Simulation summary

| compound | symmetry | case | functional | remark | result |
|---|---|---|---|---|---|
| Lu$_4$As$_2$SbBi | P2/m | - | r²SCAN | - | unit-cell edge length a 7.202 angstrom; cell length b 4.162 angstrom; c-axis lattice parameter 7.301 angstrom; crystallographic density D$_x$ 9.487 g/cc; mean nearest-neighbour (NN) spacing 2.912 angstrom; ∠(a, c) of the conventional cell 109.2 degrees |
| CoPt2Ni4 | - | (100) film, about 8 Å thick (on the ordered crystal's own axes), with Fe for the outermost Pt | PBEsol | - | magnetization M 1.10 Bohr magnetons per atom |
| L10 CoPt | P4/mmm | Ir substituting for Pt (Ir$_{Pt}$), 6.25% Ir doping | PBEsol+DMFT | - | max. long-lived d moment (PM state) 1.187 Bohr magnetons; largest instantaneous d-shell magnetic moment 1.772 Bohr magnetons |
| Zr$_2$TiPdTe$_8$ (zirconium titanium palladium telluride) | - | neutral antisite Ti on the Zr sublattice (Ti$_{Zr}$) (site 1 of 2) in a sheet, vs. pure elements, 36 atoms/cell | PBEsol | - | formation energy 0.58 eV |
| FeSi$_2$ (iron silicide) | P4/mmm | Li substituting for Fe (Li$_{Fe}$), site fraction 1/8 | PET-OMat-S (machine-learned potential) | - | substitutional energy 1.67 eV |
| Ta3W | P4/mmm | Hf substituting for W, 1 in 8 | HISS | - | near-Fermi-level density of states (DOS, window half-width ≈ 0.4 eV) 0.840 states/eV per atom |
| MnGa2O4 | C2/m | (110) surface, 11.5 Å film | LDA | not the ground state | VBM depth below vacuum 4.62 eV |
| Ti3NiAg2Al15 | Cm | - | HSEsol | - | computed VBM–CBM gap 0.00 eV |
| Fe$_3$O$_4$ (iron oxide) | Fd-3m | Zr substituting for Fe (Zr$_{Fe}$) (4-fold site), 16.7% Zr doping | PBEsol+SOC | doubtful: the cells may be in different spin or electronic states, so their differences needn't come from the stated change | near-Fermi-level density of states (DOS, window half-width ≈ 0.4 eV) 0.641 states/eV per atom; total spin moment m$_s$ of the cell 21.97 Bohr magnetons; maximum spin magnetic moment on a single atom 3.789 Bohr magnetons |
| NaSbS$_2$ | C2/m | - | HSE06 | - | optical transition energy (median) 4.641 eV |
| VPdNi6 | P4/mmm | neutral Pd vacancy, 32-atom cell | LDA | - | near-Fermi-level density of states (DOS, window half-width ≈ 0.4 eV) 1.354 states/eV per atom; degree of spin polarisation around E$_F$ -8.98 %; total spin moment m$_s$ of the cell 2.392 Bohr magnetons; maximum spin magnetic moment on a single atom 0.188 Bohr magnetons |
| YHSe$_2$ | P2$_1$/m | - | rVV10 | without LO-TO splitting | maximum zone-center phonon frequency (no LO-TO splitting) 2239 cm⁻¹ |
| NbMo$_3$S$_4$Se$_4$ | P-6m2 | neutral antisite S on the Se sublattice (S$_{Se}$) (next to 3 Mo), vs. pure elements, 36 atoms/cell | rVV10 | - | formation energy -0.54 eV |
| stannite Cu$_2$CdSnS$_4$ | I-42m | vanadium substituting for Sn, site fraction 1/4 | MS1 | - | total spin moment m$_s$ of the cell 1.001 Bohr magnetons; maximum spin magnetic moment on a single atom 1.433 Bohr magnetons |
| CuN$_3$C$_3$H$_4$Cl | P-1 | neutral C interstitial (C$_{i}$), 24-atom host supercell | PBEsol+SOC | - | total spin moment m$_s$ of the cell 1.998 Bohr magnetons; largest orbital moment magnitude on any atom 0.022 Bohr magnetons |
| Hf$_2$Zr$_3$S$_7$Se$_3$ | - | free-standing 2D crystal | TASK | - | VBM depth below vacuum 6.42 eV |
| Ni$_2$AuCuN (nickel gold copper nitride) | P4/mmm | - | LAK | - | near-Fermi-level density of states (DOS, window half-width ≈ 0.4 eV) 0.549 states/eV per atom |
| Sc$_2$IrCoGa$_4$ intermetallic | Amm2 | (010) slab, 8.1 Å thick film | HSE06 | - | computed VBM–CBM gap 0.00 eV |
| BeZnSn$_2$As$_4$ (beryllium zinc tin arsenide) | I-4 | - | PET-MAD-S 1.6 (machine-learned potential) | without LO-TO splitting | maximum zone-center phonon frequency (no LO-TO splitting) 498 cm⁻¹ |
| Mg$_5$Ag$_6$Al intermetallic | C2/m | - | r²SCAN+D3(BJ)-ATM | - | near-Fermi-level density of states (DOS, window half-width ≈ 0.4 eV) 0.252 states/eV per atom |
| LaYRu$_2$Zn intermetallic | Imm2 | neutral antisite Ru on the La sublattice (Ru$_{La}$), 30-atom host supercell | HSE06 | - | near-Fermi-level density of states (DOS, window half-width ≈ 0.4 eV) 0.514 states/eV per atom |
| MnGaGe (manganese gallium germanide) | P4/nmm | Al substituting for Ge (Al$_{Ge}$), site fraction 1/8 | HSE06 | doubtful | substitutional energy -0.06 eV |
| MgLa$_2$Zn$_3$In$_4$ intermetallic | P-4m2 | neutral antisite In on the Zn sublattice (In$_{Zn}$) (4-fold site), vs. pure elements, 30 atoms/cell | r²SCAN | - | formation energy -0.31 eV |
| Sb$_2$S$_2$Te | R3m | Bi substituting for Sb (Bi$_{Sb}$) (next to 3 S and 3 Te), site fraction 1/14 | LAK | doubtful: it includes the strain energy of another functional's geometry | substitutional energy -1.96 eV |